Compound; Symmetry; Case; Method; Remark; Result
Q³ α-cristobalite SiO2(101) surface (4.9 SiOH nm⁻²); -; band of the antisymmetric deformation of CH3 bonded to N (12 modes per cell) at the reacting site after the step Ge-O-H* + Hf(NMe2)4 → Ge-O-Hf(NMe2)3* + HNMe2 (earlier: GeCl4 binds at O-H and loses Cl as HCl, then H2O replaces the grafted group's Cl with OH, releasing HCl (three times)), simulation cell of 1.6 nm²; r²SCAN+rVV10; "such values missed their lab check in r2SCAN+rVV10; the product may have lower forms"; "harmonic band position averaged over modes with intensities as weights 1478 1/cm; harmonic frequency ω of the deuterated analog (D for H) 1064 1/cm"
otherwise Cl-covered Si(001)-2×1; -; band of the Se-H stretch of weakly hydrogen-bonded SeH bonded to Si (one mode per cell) at the reacting site after the step H2Se(g) → SeH* + H* (at the two atoms of one dimer (bare Si and bare Si)), 2.4 nm² cell; rev-vdW-DF2; the product may have lower forms; ν̃_harm 2268 1/cm
clean Rh(111) surface; -; gain peak (mostly the umbrella of CH3 bonded to Si) in the infrared difference spectrum (after less before, reacting groups only, field normal to the surface, 20 cm-1 line width) of the step SiMe3(NMe2) → SiMe3* + NMe2*, simulation cell of 1.0 nm²; r²SCAN+rVV10; "such values missed their lab check in r2SCAN+rVV10; the product may have lower forms"; ν̃_harm 1244 1/cm
cubic InP; F-43m; magnesium atom occupying an indium lattice site paired with a nitrogen atom occupying a phosphorus lattice site, charge -1, C3v symmetry, local vibrational mode: the highest of 4, mainly a stretch of Mg-N; PBEsol at r²SCAN's lattice; -; harmonic wavenumber for a supercell of 64 lattice sites with single-k-point sampling 444 1/cm
baddeleyite-type HfO2; -; silicon atom occupying a hafnium lattice site paired with a titanium atom occupying a hafnium lattice site, charge -1, C1 symmetry, local vibrational mode: the 3rd highest of 3, mainly a stretch of O-Si; r2SCAN meta-GGA; "its lab check passed, but had no case like this; may lie within the host's longitudinal optical band"; "ν_harm 858 1/cm; wavenumber ν̃ in the harmonic approximation (Si-30 replacing Si-28 on the defect's Si site) 850 1/cm; ω_harm (¹⁶O→¹⁸O, one O at 1.66 Å from defect Si) 832 1/cm"
a-InGaZnO4 (6.9 OH/nm²); -; band of the O-H stretch of hydrogen-bonded OH bonded to Ga and In (one mode per cell) at the reacting site after the step O-SiH3* + H2O → O-SiH2(OH)* + H2 (earlier: SiH3(NiPr2) binds at O-H and loses NiPr2 as HNiPr2), simulation cell of 1.2 nm²; rev-vdW-DF2; "such values missed their lab check in r2SCAN+rVV10; one small patch, and a learned potential made the glass; the product may have lower forms"; ν̃_harm 3061 1/cm
β-Si3N4(0001) surface terminated with 6.0 NH2 and 6.0 NH per nm²; -; band of the symmetric C-H stretch of CH2 bonded to C and Ru (2 modes per cell) at the reacting site after the step Ru(dmbd)(CO)3 → Ru(dmbd)(CO)2* + CO (dmbd = 2,3-dimethylbutadiene), simulation cell of 1.5 nm²; r²SCAN+rVV10; "such values missed their lab check in r2SCAN+rVV10; the product may have lower forms"; "harmonic band position averaged over modes with intensities as weights 3081 1/cm; anharmonic frequency (Morse estimate) 2951 1/cm; harmonic frequency ω of the deuterated analog (D for H) 2238 1/cm"
bare Ir(111); -; band of the Mo-Cl stretch of Cl bonded to Ir and Mo (one mode per cell) at the reacting site after the step MoO2Cl2 → MoOCl2* + O*, 1.0 nm² cell; r²SCAN+rVV10; "such values missed their lab check in r2SCAN+rVV10; the product may have lower forms"; ν̃_harm 349 1/cm
theta-Al2O3; C2/m; Ga on Al's site next to interstitial H, charge +1, C1 symmetry, local vibrational mode: the highest of 3, mainly a stretch of O-H; HSE06 at r²SCAN's lattice; rough, as the stretch pulls hard on its neighbours; harmonic wavenumber for a supercell of 100 lattice sites with single-k-point sampling 1869 1/cm
zinc blende GaP; F-43m; magnesium atom occupying a gallium lattice site paired with an oxygen atom occupying a phosphorus lattice site, charge -2, Cs symmetry, local vibrational mode: the 2nd highest of 4, shared by the defect's O and Mg; r2SCAN meta-GGA; -; "ν_harm 504 1/cm; harmonic wavenumber for a supercell of 64 lattice sites with single-k-point sampling 503 1/cm; ω_harm (¹⁶O→¹⁸O at defect O) 484 1/cm; harmonic vibrational wavenumber after ²⁴Mg → ²⁶Mg substitution of the defect Mg atom 500 1/cm"
bare Ru(0001); -; "band of the bend of CH bonded to two C and Ru (the 6th highest in wavenumber of 7 such; 3 modes per cell) at the reacting site after the step RuCp2 → Ru(C5H5)* + C5H5*, 1.0 nm² cell"; rev-vdW-DF2; "such values missed their lab check in r2SCAN+rVV10; the product may have lower forms"; harmonic band position averaged over modes with intensities as weights 854 1/cm